| Formula | System | Theory | Remark | Initial-state O 1s binding energy relative to the average for oxygen in the defect-free film [eV] | O 1s BE shift (initial state only, same atom, defective minus pristine) [eV] |
|---|---|---|---|---|---|
| a-InGaZnO₄ at a low density of 5.24 g/cm³ | O atom (bonded to 1 Ga and 2 Zn; 3.74 Å from the defect) at interstitial H (charge -1; as H on metal; nearest metals Zn at 1.7 Å, Zn at 1.8 Å, Zn at 3.5 Å, Ga at 3.6 Å and In at 3.7 Å) | r2SCAN | not checked against measurements; a learned potential made the glass; usually not the lowest form at this charge; includes a lasting rearrangement of the glass; without the cell's charged background, about 0.2 eV higher per unit of positive charge; with the core hole its sign may differ | -0.41 | -0.17 |